DFT results

1. (101)-oriented orthorhombic ordered OsSn$_{0.5}$Si$_{1.5}$ surface (space group C222$_1$): DFT (r2SCAN) surface energy σ 1.26 J/m^2
2. (100)-oriented tetragonal Ga$_2$CoNb$_5$ surface (space group I4/mcm): DFT (r2SCAN) surface energy σ 2.25 J/m^2
3. C14 HfAl2 (space group P63/mmc), (11-21) surface: DFT (PBEsol) surface energy σ 1.87 J/m^2
4. (221)-oriented cubic IrCaSi surface (space group P2$_1$3): DFT (r2SCAN) surface energy σ 1.20 J/m^2
5. (10$\bar{1}$1)-oriented trigonal NbGaBa$_2$O$_6$ surface (space group P$\bar{3}$m1): DFT (r2SCAN) (remark: may be polar) surface energy σ 1.26 J/m^2
6. (20$\bar{1}$)-oriented monoclinic ordered Ga$_{0.75}$Al$_{1.25}$O$_3$ surface (space group Cm): DFT (r2SCAN) surface energy σ 1.35 J/m^2
7. (010)-oriented orthorhombic Nb$_3$Ru$_2$O$_{10}$ surface (space group Pna2$_1$): DFT (r2SCAN) surface energy σ 1.66 J/m^2
8. Li2HfNb6O11 (space group P-3m1), (02-21) surface: DFT (r2SCAN) (remark: may be polar) surface energy σ 1.52 J/m^2